Computed values

Formula & Space group & Case & Method & Remark & Result \\
\hline
trigonal Mn2Na14O9 & #147 & neutral missing O atom (VO) (site 2 of 3), simulation box of 25 atoms & SCAN & - & net spin moment of the cell 10 μB; largest spin moment on one atom 4.340 μB \\
YGa4AlN6 & P3m1 & C substituting for N (site 6 of 6), 16.7% C & PW91 & doubtful & net spin moment of the cell 0.097 μB; largest spin moment on one atom 0.013 μB \\
trigonal Sc2Ge2Te5 & #164 & neutral antisite Sc on the Ge sublattice (ScGe), simulation box of 36 atoms & DFT (LDA) & doubtful & net spin moment of the cell 0.000 μB; largest spin moment on one atom 0.000 μB \\
rhombohedral Al6C3N2 & #166 & Cl substitutional on N (ClN), 1 in every 6 substituted & DFT (r2SCAN) & doubtful: the moment doesn't fit the electron count, so bands are partly filled on this k-mesh & net spin moment of the cell 1.009 μB; largest spin moment on one atom 0.018 μB \\
NASICON-type Ti4PbP6O24 & - & neutral missing Ti atom (VTi) (site 2 of 2), simulation box of 35 atoms & LAK & - & net spin moment of the cell 4 μB; largest spin moment on one atom 0.582 μB \\
Y2Sc3N5 & C2/m & neutral N vacancy (site 3 of 3), 30-atom cell & DFT (PBEsol) & doubtful & net spin moment of the cell 0.457 μB; largest spin moment on one atom 0.012 μB \\
tetragonal ZrSi5N8 & #82 & vanadium substitutional on Si (site 1 of 2), 1 in every 10 substituted & DFT (PBE) & doubtful & net spin moment of the cell 0.999 μB \\
ZnGeO3 ilmenite & - & Ga substitutional on Ge (GaGe), dopant: Ga, 12.5% & DFT (PBE) & - & net spin moment of the cell 0.999 μB; largest spin moment on one atom 0.073 μB \\
alpha-MgH2 & P42/mnm & neutral H vacancy, 48-atom cell & DFT (PBEsol) & - & net spin moment of the cell 1 μB; largest spin moment on one atom 0.016 μB \\
monoclinic VNbO5 & #9 & N substitutional on O (N_O) (site 3 of 5), dopant: N, 3.33% & PBE+U & - & net spin moment of the cell 1 μB; largest spin moment on one atom 0.655 μB \\
monoclinic CrPdO2 & #12 & neutral B interstitial defect (B_i), simulation box of 32 atoms & hybrid DFT (HSE06) & - & net spin moment of the cell 1.912 μB; largest spin moment on one atom 2.333 μB \\
monoclinic ordered Hf0.5Ti0.5O2 & #4 & neutral missing Ti atom (VTi), simulation box of 24 atoms & DFT (PBEsol) & doubtful & net spin moment of the cell 4 μB \\
tetragonal SiO2 & #119 & Ag substitutional on Si (AgSi) (site 1 of 2), dopant: Ag, 20% & LAK & doubtful: the moment doesn't fit the electron count, so bands are partly filled on this k-mesh & net spin moment of the cell 2.086 μB; largest spin moment on one atom 0.589 μB \\
trigonal Ga4TeSeS2 & #156 & Sb substitutional on Te (SbTe), 1 in every 4 substituted & DFT (LDA) & doubtful: the moment doesn't fit the electron count, so bands are partly filled on this k-mesh & net spin moment of the cell 0.555 μB; largest spin moment on one atom 0.214 μB \\
monoclinic NbYO4 & #13 & Zr substitutional on Y (ZrY), 1 in every 4 substituted & LDA+U & - & net spin moment of the cell 1 μB; largest spin moment on one atom 0.533 μB \\
Cr2CdSe4 spinel & - & neutral antisite Cd on the Cr sublattice (CdCr), simulation box of 28 atoms & DFT (r2SCAN) & - & net spin moment of the cell 20 μB; largest spin moment on one atom 3.169 μB \\